DFT results

| formula | system | method | remark | Hf(attacked)–O(leaving) distance [angstrom] | Hf(attacked)–Br(molecule) distance [angstrom] | distance between the attacking molecule's bromine and the transferring hydrogen [angstrom] | leaving O–transferred H separation [angstrom] |
|---|---|---|---|---|---|---|---|
| Hf2Si2O5N2 glass | reaction Hf-O + HBr → Hf-Br + H-O of one molecule with one Hf-O bond, at one 2.27 Å bond picked as typical, with the attacked Hf bonded to 5 O and 2 N, and the leaving O to 3 Hf at angles of 101° and 106° to the bond, in the product | r2SCAN+rVV10 | a learned potential made the glass; other bonds change too; the molecule falls apart with no barrier; the attacked bond doesn't fully break | 2.59 | 2.72 | 4.16 | 1.00 |